Calculated properties

Cd<sub>2</sub>Hg<sub>3</sub>S<sub>2</sub>Se<sub>3</sub> (Cm, #8) was studied in r2SCAN, where its lattice parameter a equals 14.23 Å, its cell parameter along the b axis equals 4.296 Å, its lattice parameter c equals 10.50 Å, its ρ equals 6.709 g/cm3, its mean nearest-neighbor separation equals 2.599 Å and its conventional unit cell angle β equals 119.6 °.
Ba2Pd6GeAs (R-3m) was studied in r2SCAN, where its lattice parameter a equals 6.709 Å, its lattice parameter c equals 16.75 Å, its ρ equals 8.092 g/cm3 and its mean nearest-neighbor separation equals 2.618 Å.
Within HSE06, Ba<sub>2</sub>YAgO<sub>4</sub> (P4/mmm, #123) is found to have a lattice parameter a of 4.326 Å, a lattice parameter c of 8.597 Å, a ρ of 5.527 g/cm3, a mean nearest-neighbor separation of 2.275 Å, a shortest O nearest-neighbour distance of 2.006 Å and a distance from O to its farthest first-shell neighbor of 2.163 Å.
Within HSE06, Hf2RuPdBi2 (I-42d) is found to have a lattice parameter a of 6.392 Å, a lattice parameter c of 12.73 Å, a ρ of 12.54 g/cm3 and a mean nearest-neighbor separation of 2.743 Å.
AgBSe<sub>2</sub> (I-42d, #122) was studied in PBEsol, where its lattice parameter a equals 5.679 Å, its lattice parameter c equals 9.240 Å, its ρ equals 6.165 g/cm3 and its mean nearest-neighbor separation equals 2.211 Å.
GeI<sub>3</sub> (R-3, #148) was studied in HSE06+D3, where its lattice parameter a equals 7.430 Å, its lattice parameter c equals 23.47 Å, its ρ equals 4.026 g/cm3, its mean nearest-neighbor separation equals 2.500 Å, its shortest I nearest-neighbour distance equals 2.512 Å and its distance from I to its farthest first-shell neighbor equals 2.512 Å.
Ti<sub>3</sub>C<sub>2</sub>Si MAX phase (external pressure of 1.5 GPa) was studied in r2SCAN, where its lattice parameter a equals 3.059 Å, its lattice parameter c equals 17.64 Å, its ρ equals 4.546 g/cm3, its mean nearest-neighbor separation equals 2.200 Å, its shortest Si nearest-neighbour distance equals 2.688 Å and its distance from Si to its farthest first-shell neighbor equals 2.688 Å. Measurements on Ti3C2Si (P63/mmc) at ambient pressure find a = 3.066, c = 17.63 Å (powder X-ray diffraction) and a density of 4.53 g/cm³ (ceramic).
Within r2SCAN, TiCoGe (P-62m, #189) (external pressure of 2.5 GPa) is found to have a lattice parameter a of 6.144 Å, a lattice parameter c of 3.675 Å, a ρ of 7.439 g/cm3, a mean nearest-neighbor separation of 2.443 Å, a shortest Co nearest-neighbour distance of 2.369 Å and a distance from Co to its farthest first-shell neighbor of 2.939 Å. Measurements on TiCoGe (Fe2P type, hexagonal, P-62m) at ambient pressure find a = 6.222, c = 3.727 Å (X-ray diffraction).
Within HSE06+D3, In<sub>2</sub>Al<sub>5</sub>GaTe<sub>4</sub>S<sub>4</sub> (Cm, #8) is found to have a lattice parameter a of 34.36 Å, a cell parameter along the b axis of 3.872 Å, a lattice parameter c of 6.704 Å, a ρ of 4.073 g/cm3, a mean nearest-neighbor separation of 2.515 Å and a conventional unit cell angle β of 101.2 °.
Within HSE06, thortveitite-type scandium pyrogermanate (external pressure of 3 GPa) is found to have a lattice parameter a of 6.524 Å, a cell parameter along the b axis of 8.654 Å, a lattice parameter c of 4.894 Å, a ρ of 4.274 g/cm3, a mean nearest-neighbor separation of 1.795 Å and a shortest Sc nearest-neighbour distance of 2.065 Å.
MnFe<sub>3</sub>PtNi<sub>3</sub> (P-4m2, #115) was studied in PBEsol, where its lattice parameter a equals 3.554 Å, its lattice parameter c equals 7.224 Å, its ρ equals 10.80 g/cm3 and its mean nearest-neighbor separation equals 2.485 Å.
Within PBEsol, RuCo5Cu2 (P-6m2) is found to have a lattice parameter a of 2.511 Å, a lattice parameter c of 16.39 Å, a ρ of 9.700 g/cm3, a mean nearest-neighbor separation of 2.454 Å, a shortest Co nearest-neighbour distance of 2.412 Å and a distance from Co to its farthest first-shell neighbor of 2.533 Å.
AgIn (P4mm, #99) (input structure in space group P4mm) was studied in r2SCAN, where its lattice parameter a equals 3.104 Å, its lattice parameter c equals 12.97 Å, its ρ equals 8.876 g/cm3, its mean nearest-neighbor separation equals 2.994 Å and its shortest interatomic distance involving Ag equals 2.900 Å.
In<sub>2</sub>Se (indium(I) selenide) (Fmm2, #42) was studied in PBEsol, where its lattice parameter a equals 4.349 Å, its cell parameter along the b axis equals 11.68 Å, its lattice parameter c equals 6.271 Å, its ρ equals 6.439 g/cm3, its mean nearest-neighbor separation equals 2.874 Å and its shortest In nearest-neighbour distance equals 2.874 Å. Experiment gives In2Se (phase not stated) a density of 6.17 g/cm³.
MnIr<sub>3</sub>Al<sub>2</sub> (P-3m1, #164) (external pressure of 5 GPa) was studied in PBEsol, where its lattice parameter a equals 4.206 Å, its lattice parameter c equals 5.155 Å, its ρ equals 14.41 g/cm3, its mean nearest-neighbor separation equals 2.566 Å, its shortest Mn nearest-neighbour distance equals 2.578 Å and its distance from Mn to its farthest first-shell neighbor equals 2.583 Å.
Within r2SCAN, Cs2MoI3Br3 (P-3m1) (+2% biaxial strain in the (0001) plane) is found to have a lattice parameter a of 8.071 Å, a lattice parameter c of 12.99 Å, a ρ of 4.452 g/cm3, a mean nearest-neighbor separation of 2.951 Å, a shortest I nearest-neighbour distance of 2.777 Å and a distance from I to its farthest first-shell neighbor of 2.777 Å.